Calculated properties

Calculations on Pd2ZnAl [P4/mmm] with DFT-r2SCAN yield a formation energy of -0.76 eV per atom.